{"formula": "orthorhombic Zr₃Bi₂P", "sg": "Cmcm, orthorhombic", "xc": "PBEsol", "frequency of the lowest Γ-point optical mode (negative values denote imaginary frequencies) [cm⁻¹]": 42.80}
{"formula": "Ti2Ta3Si4", "sg": "P21/c", "xc": "PET-OMat-S (machine-learned potential)", "frequency of the lowest Γ-point optical mode (negative values denote imaginary frequencies) [cm⁻¹]": 99.80}
{"formula": "Ga3BN2P2", "sg": "P3m1", "xc": "SevenNet-l3i5 (machine-learned potential)", "frequency of the lowest Γ-point optical mode (negative values denote imaginary frequencies) [cm⁻¹]": 46.16}
{"formula": "rhombohedral SrPdBr₆", "sg": "R-3, rhombohedral", "xc": "PBEsol", "frequency of the lowest Γ-point optical mode (negative values denote imaginary frequencies) [cm⁻¹]": 47.76}
{"formula": "tetragonal HfAu₂", "sg": "I4/mmm, tetragonal", "case": "under 6 GPa pressure", "xc": "WC", "frequency of the lowest Γ-point optical mode (negative values denote imaginary frequencies) [cm⁻¹]": 113.2}
{"formula": "monoclinic Pd₂CuSn₄", "sg": "C2/m, monoclinic", "xc": "MACE-MPA-0 (machine-learned potential)", "frequency of the lowest Γ-point optical mode (negative values denote imaginary frequencies) [cm⁻¹]": 42.96}
{"formula": "tetragonal Rh₄Cu₂In₂BC", "sg": "I4/mmm, tetragonal", "xc": "PBEsol", "frequency of the lowest Γ-point optical mode (negative values denote imaginary frequencies) [cm⁻¹]": 15.20}
{"formula": "tetragonal WPt₄Ag₃", "sg": "I4/mmm, tetragonal", "xc": "PBEsol", "frequency of the lowest Γ-point optical mode (negative values denote imaginary frequencies) [cm⁻¹]": 76.97}